DFT results

crystal	symmetry	system	method	remark	result
La4Pt3Zn	Pmm2	neutral Pt vacancy (site 3 of 3), 32-atom cell	r2SCAN+SOC	-	density of states within about 0.4 eV of the Fermi energy 0.796 states/eV per atom
tetragonal CaZn4Al2	I4/mmm	neutral V_Ca defect, supercell size: 28 atoms	HSE03	-	density of states within about 0.4 eV of the Fermi energy 0.298 states/eV per atom
hexagonal LaZnIn	P6_3mc	Cd_Zn defect, 1/8 substitution	r2SCAN+SOC	-	density of states within about 0.4 eV of the Fermi energy 0.253 states/eV per atom
orthorhombic Cu3SbS4	Pmn2_1	-	HSE12s	-	density of states within about 0.4 eV of the Fermi energy 0.001 states/eV per atom
monoclinic Ti4GaGe7	C2	Si_Ge defect (site 1 of 5), 1/28 substitution	SOGGA	-	density of states within about 0.4 eV of the Fermi energy 0.291 states/eV per atom
hexagonal LaNiBi	P6_3/mmc	Cd_Bi defect, 1/12 substitution	r2SCAN+rVV10	-	density of states within about 0.4 eV of the Fermi energy 0.510 states/eV per atom
tetragonal HfCuAl5	P4/mmm	-	hybrid DFT (HSE06)	-	density of states within about 0.4 eV of the Fermi energy 0.351 states/eV per atom
tetragonal LaRhPtAl2	P4/nmm	neutral V_Pt defect, supercell size: 30 atoms	DFT (r2SCAN)	-	density of states within about 0.4 eV of the Fermi energy 0.540 states/eV per atom
monoclinic Bi3AsSe2	C2/c	-	HISS	-	density of states within about 0.4 eV of the Fermi energy 0.451 states/eV per atom
D019 WIr3	-	Co_W defect, 1/6 substitution	hybrid DFT (HSE06)	-	density of states within about 0.4 eV of the Fermi energy 0.376 states/eV per atom; spin polarisation near the Fermi level -13.98 %; total magnetic moment per cell 3.233 μ_B; max. atomic spin moment ms 2.504 μ_B
cubic Co21Ga2B6	Fm-3m	Ni_Co defect (next to 2 B), 1/21 substitution	DFT (r2SCAN)	-	density of states within about 0.4 eV of the Fermi energy 0.910 states/eV per atom; spin polarisation near the Fermi level -59.54 %; total magnetic moment per cell 24.04 μ_B; max. atomic spin moment ms 1.956 μ_B
ZrTiN2	P4mm	-	HISS	-	density of states within about 0.4 eV of the Fermi energy 0.311 states/eV per atom
orthorhombic Hf5Zn2Al	Fmmm	-	DFT-PBEsol	doubtful: it relaxed to a cell whose proportions differ from the given one's by over 8%	density of states within about 0.4 eV of the Fermi energy 0.781 states/eV per atom
monoclinic Pt2GaSi	P2_1/m	neutral V_Si defect, supercell size: 32 atoms	DFT-PBEsol	-	density of states within about 0.4 eV of the Fermi energy 0.315 states/eV per atom
rhombohedral RuCo3Ge3Si	R3	neutral Ru_Ge defect, supercell size: 32 atoms	DFT (r2SCAN)	-	density of states within about 0.4 eV of the Fermi energy 0.447 states/eV per atom; spin polarisation near the Fermi level -20.07 %; total magnetic moment per cell 12.27 μ_B; max. atomic spin moment ms 1.205 μ_B
Fe7Rh	Im-3m	Mn substituting for Rh, 1 in 4	DFT (r2SCAN)	-	density of states within about 0.4 eV of the Fermi energy 0.680 states/eV per atom; spin polarisation near the Fermi level -59.11 %; total magnetic moment per cell 82.33 μ_B; max. atomic spin moment ms 3.329 μ_B
tetragonal Cr3MnGa2	P4mm	Ge_Ga defect (next to 6 Cr, 4 Ga and 4 Mn), 1/8 substitution	MGGAC	-	density of states within about 0.4 eV of the Fermi energy 0.726 states/eV per atom
triclinic Y8GaAl2	P-1	neutral Ga_Al defect, supercell size: 33 atoms	DFT (r2SCAN)	-	density of states within about 0.4 eV of the Fermi energy 0.967 states/eV per atom
CoAg2Al2	I4mm	In substituting for Al (12-fold site), 1 in 10	DFT (LDA)	-	density of states within about 0.4 eV of the Fermi energy 0.548 states/eV per atom; spin polarisation near the Fermi level -8.75 %; total magnetic moment per cell 1.9 μ_B; max. atomic spin moment ms 0.398 μ_B
hexagonal YAu2Al3	P6/mmm	-	DFT-PBEsol	-	density of states within about 0.4 eV of the Fermi energy 0.285 states/eV per atom
ScTi2Co3	P4/mmm	neutral Sc vacancy, 24-atom cell	DFT (r2SCAN)	doubtful	density of states within about 0.4 eV of the Fermi energy 0.468 states/eV per atom; spin polarisation near the Fermi level 45.30 %; total magnetic moment per cell 6.01 μ_B; max. atomic spin moment ms 1.295 μ_B
monoclinic ordered SnSe1.5Te0.5	Pm	neutral Se_Te defect, supercell size: 24 atoms	rVV10	doubtful: it relaxed to a cell whose proportions differ from the given one's by over 8%	density of states within about 0.4 eV of the Fermi energy 0.368 states/eV per atom
tetragonal Sc3Cu2Al	P4/mmm	neutral Al_Cu defect, supercell size: 24 atoms	DFT-PBEsol	-	density of states within about 0.4 eV of the Fermi energy 0.739 states/eV per atom
monoclinic Sc2Pd5Au5	C2/m	Zn_Au defect (next to 4 Au, 6 Pd and 2 Sc), 1/15 substitution	rev-vdW-DF2	-	density of states within about 0.4 eV of the Fermi energy 0.330 states/eV per atom